DFT results

With scalar-relativistic r2SCAN, we obtain for an isolated system of one neutral carbon atom and one neutral ruthenium atom (lowest electronic state located, positive if the negative end points away from Ru) a dipole moment (0.45 Å apart) of -1.84 D, a dipole moment (0.5 Å apart) of -2.52 D, a dipole moment (0.6 Å apart) of -3.01 D, a dipole moment (0.7 Å apart) of -2.89 D, a dipole moment (0.8 Å apart) of 1.32 D and a dipole moment (0.9 Å apart) of 1.93 D.

Calculations on gaseous Sc(SiH2Cl)Cl2 with ωB97X-D3(BJ) yield a dipole moment of 2.47 D.

With ωB97M-V without VV10//ωB97X-D3(BJ), we obtain for gaseous Hf(NH2)(NMe2) (name: amido(dimethylamido)hafnium) a dipole moment of 1.11 D.

With PBE0-D3(BJ), we obtain for gaseous PCl2(OSiMe3) a dipole moment of 2.93 D, a HOMO energy of -7.66 eV, a calculated HOMO-LUMO gap of 6.93 eV, a zero-point energy of 314.1 kJ/mol, a standard entropy at 298 K of 468 J/(mol K) and a harmonic wavenumber of the strongest infrared band of 1041 cm-1.